r2SCAN with HSE06 band edges predicts that the point defect Al_{Zr} in rhombohedral Bi2ZnZrO6 in R3 (under the most favorable growth conditions for the defect) has a charge-state -1 formation energy (E_F at the VB maximum) of 2.06 eV.

DFT-HSE06 gives the (100) face of triclinic Ag2PdSnF8 in P-1 (outermost layer Ag, subsurface F, from the bulk band edges) an ionisation energy of 7.72 eV.